r²SCAN predicts that EuCo2Al9 [P6/mmm, No. 191] has a DOS(EF) of 0.16 per eV per atom.

r²SCAN+U gives Ca2NiAsO6 [P21/m] a theoretical E_gap of 0.28 eV.

r²SCAN+rVV10 gives C6H8MnN10O2 [Aea2] a maximum sphere-projected spin moment of 4.16 μ_B, a mean spin splitting ⟨ΔEs⟩ of the filled bands (topmost 1 eV) of 0.000 eV, an average spin splitting within 1 eV above the conduction band minimum of 0.012 eV and a min E(other magnetic orders) − min E(altermagnetic orders) of 0.0 meV per magnetic atom.

r²SCAN+rVV10 predicts that Ba2CeCu2Te5 [C2/m] has an EF-referenced center of mass of the occupied Cu 3d partial DOS of -2.26 eV, an electron occupation of the 5s subshell per tellurium atom of 1.8, an EF-referenced center of mass of the occupied Te 5s partial DOS of -10.62 eV, an electron occupation of the 5p subshell per tellurium atom of 4.9 and an EF-referenced center of mass of the occupied Te 5p partial DOS of -2.20 eV.

r²SCAN predicts that EuMg2Cu9 [P63/mmc] has an electron occupation of the 5d subshell per europium atom of 2.3, an EF-referenced center of mass of the occupied Eu 5d partial DOS of -3.25 eV, an electron occupation of the 4f subshell per europium atom of 6.8, an EF-referenced center of mass of the occupied Eu 4f partial DOS of -0.42 eV, an electron occupation of the 3d subshell per copper atom of 9.8 and an EF-referenced center of mass of the occupied Cu 3d partial DOS of -3.20 eV.

r²SCAN predicts that Sc2VInN [P4/mmm, No. 123] has an interband imaginary permittivity ε″ at 3 eV of 14 and an interband imaginary permittivity ε″ at 5 eV of 6.8.

HSE06 gives tungsten(III) chloride (WCl3) [P1, No. 1] (remark: In HSE06's run a moment on W fell from 1.29 to 0.24 μB. In many like cases that we examined, a state that kept its moment lay lower in HSE06, so this gap may be a higher state's, and far off) a theoretical smallest direct gap of 0.93 eV.

r²SCAN gives CsBaNpO4 [I4mm] an E_hull of 22 meV per atom, a crystal binding energy relative to isolated atoms of 5.60 eV atom⁻¹, a density ρ of 6.91 g/cm^3 and a DFT+SOC formation energy of -2.989 eV atom⁻¹.

HSE06 gives Ca(SH)Br [P63mc, No. 186] a theoretical smallest direct gap of 5.33 eV and a theoretical Eg^SOC of 5.27 eV.

r²SCAN gives ScMg4Ag5 [P4/mmm, No. 123] a L* value of 84, a CIE 1976 a* coordinate of 1, a b* coordinate in CIELAB colour space of -4 and a C*ab of 4.

r²SCAN predicts that TaSbO5 [C2/c, No. 15] has a stiffness matrix element C46 of -6.6 GPa.

r²SCAN+rVV10 predicts that Pb5Bi2Te8 [P-3m1, No. 164] has an E_hull of 4 meV per atom, a crystal binding energy relative to isolated atoms of 3.12 eV atom⁻¹, a density ρ of 7.96 g/cm^3 and a DFT+SOC formation energy of -0.328 eV atom⁻¹.

r²SCAN predicts that Ca2MgIr2Sn3 [Cm] has an interband imaginary permittivity ε″ at 0.5 eV of 61, an interband imaginary permittivity ε″ at 0.75 eV of 43, an interband imaginary permittivity ε″ at 1 eV of 25, an interband imaginary permittivity ε″ at 1.25 eV of 18, an interband imaginary permittivity ε″ at 1.5 eV of 18 and an interband imaginary permittivity ε″ at 2 eV of 11.

r²SCAN gives GdVO2(SeO3)2 [P21/m] a minimum V–O interatomic distance of 1.62 Å, a minimum Se–O interatomic distance of 1.67 Å and a minimum Gd–O interatomic distance of 2.29 Å.

r²SCAN predicts that HfCo3B2 [P6/mmm, No. 191] has a bare conduction-electron plasma energy Ep of 4.61 eV, a minimum Drude plasma frequency over polarization directions of 2.91 eV, an energy of the lowest plasmon mode of 16.15 eV, a −ε1/ε2 at 633 nm of 0.14, an opaque-surface solar absorptance α_sol of 39 % and a visible light transmittance of a 10 nm film of 23 %.

r²SCAN predicts that Ca3Mg9Pd2 [Immm, No. 71] has a real relative permittivity (n² − k²) at 633 nm of -14 and an ε2 at 633 nm of 6.7.